According to r²SCAN-D4//ωB97X-D3(BJ), the product complex of the gas-phase ligand exchange Ir(acac)(cod) + SiH3N(CH3)2 → Ir(N(CH3)2)(cod) + SiH3OC(CH3)(CHC(CH3)(O)) (singlet; acac: acetylacetonate, cod: 1,5-cyclooctadiene) (remark: not checked against measurements) has a ΔH_298 with respect to the isolated reactants of -43.9 kJ/mol.

At the r²SCAN-D4//ωB97X-D3(BJ) level, the pre-reactive complex for the protonolysis reaction WO(OH)2F2 + H2O → WO(OH)3F + HF in the gas phase (singlet state) (remark: not checked against measurements) shows a ΔH_298 with respect to the isolated reactants of -61.7 kJ/mol.

At the PBE0-D3(BJ)//ωB97X-D3(BJ) level, the pre-reactive complex for gas-phase ligand exchange between TiH2I2 and AlH3 to form TiH3I and AlH2I (singlet state) (remark: not checked against measurements) shows a ΔH_298 with respect to the isolated reactants of -191.8 kJ/mol.

According to PBE0-D3(BJ)//ωB97X-D3(BJ), the post-reactive complex for ReCl5 + Al(CH3)3 → Re(CH3)Cl4 + Al(CH3)2Cl (ligand exchange, gas phase) (spin triplet) (remark: not checked against measurements; strong spin-orbit coupling is left out) has a ΔH_298 with respect to the isolated reactants of -186.6 kJ/mol.